According to DFT-LDA, TiSe (P6̄m2) has a computed band gap of 0.00 eV.

At the r²SCAN level, Ba2TiTaO6 (P4/mmm) (on the lattice of Ba2ZrTaO6) shows a density of states within about 0.2 eV of the Fermi level of 0.287 states/eV per atom.

According to GW (G0W0@PBEsol), CrVO4-type InPO4 (Cmcm) has a computed band gap of 5.02 eV. In the lab, it shows a band gap of 4.5 eV (orthorhombic).

According to r²SCAN, Sn₂Pb₃Si₃ (Cmm2) has a volume of 31.0 Å³/atom.

At the RPA@r²SCAN level, TiTa₂Cr (P4/mmm) shows an energy of formation of 0.07 eV/atom.

According to r²SCAN, Ca₂Si₃ (Immm) has a density of 2.615 g/cm³, a mean distance to the nearest neighbour of 2.714 Å, a lattice constant a of 4.008 Å, a lattice constant b of 5.747 Å, a lattice constant c of 9.064 Å and a mean distance from the Si site to its first shell of neighbours of 2.567 Å.

At the GGA-PBEsol level, CaEu₃Sn₈ (P3̄m1) shows an energy of formation of -0.54 eV/atom.

According to r²SCAN+D3(BJ), ScSnTe₃ (P3̄1m) has a density of 5.438 g/cm³, a mean distance to the nearest neighbour of 2.793 Å, a lattice constant a of 7.268 Å, a lattice constant c of 7.297 Å and a mean distance from the Sn site to its 4 nearest neighbours of 2.747 Å.

At the HSE level, Sc₂AuAl₃ (Pmm2) shows a density of states within about 0.2 eV of the Fermi level of 0.466 states/eV per atom.

At the r²SCANh level, Ga₃Al₂As₃P₂ (Cm) ([001], [010] shear strain component = +0.75%) shows a computed smallest direct gap of 2.285 eV.

At the DFT-LDA level, TiMo₂Se₆ (P3m1) (-1.5% biaxial strain parallel to (0001), zero out-of-plane strain) shows a density of states within about 0.2 eV of the Fermi level of 0.174 states/eV per atom, an energy relative to the unstrained cell of 6.340 meV/atom and a mean in-plane stress, positive in tension of -3.489 GPa.

At the r²SCAN level, Y₃GeSe₂ (C2/m) shows a density of states within about 0.4 eV of the Fermi level of 0.295 states/eV per atom and a highest zone-centre vibration of the computed cell of 215.9 cm⁻¹.

At the HSE level, La₂AuAg₃ (Pmm2) (P = 3 GPa) shows a computed band gap of 0.00 eV.

At the r²SCAN level, TiWRuAl₃ (Amm2) shows a volume of 14.8 Å³/atom.

At the HISS level, CrC₂ (P6/mmm) (with the lattice vectors of CrB₂) (remark: doubtful; without LO-TO splitting) shows a top optical phonon of 441 cm-1.

According to MACE-MPA-0 (machine-learned potential), CsRb₄AgO₂Te (P4/mmm) has an elastic Debye temperature of 151.5 K.

At the GGA-PBEsol level, wurtzite GaP shows an energy of formation of -0.40 eV/atom. In the lab, GaP (zincblende, F-43m) shows a formation enthalpy of -102.5 kJ/mol (300 K).

At the PET-MAD-S 1.6 (machine-learned potential) level, Mg₅ZnS₂Te₄ (P3m1) (under biaxial strain of +1.2% in the (0001) plane) (remark: without LO-TO splitting) shows a top optical phonon of 370 cm-1.

At the HISS level, Mo2Ru (Cmme) shows a density of states within about 0.2 eV of the Fermi level of 0.511 states/eV per atom.

At the r²SCAN+D3(BJ) level, HfW₂O₈ (P3̄m1) shows a volume of 15.9 Å³/atom.

At the r²SCAN level, Ba3NiO4 (R-3c) (+1.2% uniaxial strain along [11-20]) shows a lattice constant a of 7.824 Å, a lattice constant c of 16.63 Å, a density of 5.995 g/cm³, a mean distance to the nearest neighbour of 2.273 Å, a shortest distance from Ni to its first shell of neighbours of 1.816 Å and a longest distance from Ni to its first shell of neighbours of 1.821 Å.

At the r²SCAN-L level, YAuAgMg (F-43m) shows a density of states within about 0.2 eV of the Fermi level of 0.658 states/eV per atom and a mean Fermi velocity of 5.693 10⁵ m/s.

According to r²SCAN+rVV10, Hf3TiC2Si2 (P3m1) has an energy of formation of -0.87 eV/atom.

At the r²SCAN+D3(BJ) level, HgNO₂ (P2₁/c) (P = 3 GPa) shows a volume of 13.9 Å³/atom.